Computed values

## WGeSi [Cmcm], uniaxially strained by -0.8% along [100]
LDA results
calculated electronic band gap: 0.00 eV

## W2S3Se [P3m1]
PBE0@PBE results
calculated electronic band gap: 2.04 eV

## Zn2CdO3 [Cm]
HSE06@PBE results
calculated electronic band gap: 1.74 eV

## CrW2CN2 [Imm2]
LDA results
remark: not the ground state
calculated electronic band gap: 0.00 eV